| compound | symmetry | case | functional | remark | result | experiment |
|---|---|---|---|---|---|---|
| cubic RuIr7 | Fm-3m | Mn_Ir defect (next to 12 Ir), substituted fraction x = 1/28 | DFT (r2SCAN) | - | lattice constant a 7.668 Å; mean distance from the doped site to its 12 nearest neighbours 2.712 Å; change in volume per atom -0.188 % | - |
| SrPdAuGa2 | Cmme | - | DFT (r2SCAN) | - | lattice constant a 6.270 Å; lattice constant b 6.271 Å; lattice constant c 10.51 Å | - |
| orthorhombic La2Pd2Pt2AgGa3 | I2_12_12_1 | - | DFT (LDA) | doubtful: it includes the strain energy of another functional's geometry | energy of mixing from La2Pd4AgGa3 and La2Pt4AgGa3 in the P-4m2 structure -4.615 meV/atom | - |
| orthorhombic barium silicide | Cmmm | - | DFT-PBEsol | - | lattice constant a 4.118 Å; lattice constant b 7.113 Å; lattice constant c 5.001 Å; density 4.387 g/cm³; mean distance to the nearest neighbour 2.731 Å; mean distance from Si to its 3 nearest neighbours 2.374 Å | BaSi2 (orthorhombic BaSi2 type, Pnma): density 3.54 g/cm³ |